- FeAlF5 (space group Immm, No. 71), (100)-oriented surface, 5.4 Å slab: vdW-DF-C09 E_vac − E_VBM 4.72 eV
- ordered Sn0.75Ge0.25S2 (space group P2/m, No. 10), 2D sheet, number of layers: 1: r²SCAN+D3(BJ) E_vac − E_VBM 6.93 eV
- diamond cubic Si (space group Fd-3m), (110) surface, 9.6 Å film, hydrogen-capped: GGA-PBEsol E_vac − E_VBM 4.67 eV
- Pb4SnSe5 (space group R-3m), (11-20) surface, 4.3 Å film: GGA-PBEsol E_vac − E_VBM 4.66 eV
- ordered Ga0.5Al0.5As, (11-20)-oriented film, approximately 8 Å thick, {110} in cubic notation, with phosphorus replacing the outermost arsenic: DFT-LDA E_vac − E_VBM 5.58 eV
- ordered PbSe0.5Te0.5 (space group R-3m, No. 166), (11-20)-oriented surface, 8.8 Å slab: HSE06@PBE E_vac − E_VBM 4.90 eV
- antimony trisulfide (space group P-3m1, No. 164), 2D sheet, number of layers: 1: rev-vdW-DF2 E_vac − E_VBM 6.02 eV
- cadmium chloride (space group R-3m, No. 166), 2D sheet, layer count 3: PBE+D3(BJ) E_vac − E_VBM 7.96 eV
- CdInAlO4 (space group R3m, No. 160), (11-20)-oriented surface, 5.0 Å slab: GGA-PBE E_vac − E_VBM 5.59 eV
- LaCuOSe (space group P4/nmm), (100) surface, 4.0 Å film: HSE E_vac − E_VBM 4.55 eV
- CdSb (space group Pbca), (010) surface, 8.4 Å film: GGA-PBEsol E_vac − E_VBM 4.52 eV
- tantalum pentoxide (space group Pmmn, No. 59), (010)-oriented surface, 6.6 Å slab: GGA-PBE E_vac − E_VBM 5.60 eV